Within PBEsol, Na6S5O [P31m] (-1.5% biaxial strain in the (0001) plane) is found to have a lattice parameter a of 7.319 angstrom, a length of lattice vector c of 5.235 angstrom, a ρ of 2.148 g/cm³, a mean NN distance of 2.257 angstrom, a min. O–1NN distance of 1.713 angstrom and a longest O–neighbour distance in the first coordination sphere of 1.713 angstrom.
MgCd2ZnS4 [P3m1] was studied in GW (G0W0@PBE), where its theoretical direct band gap equals 2.648 eV.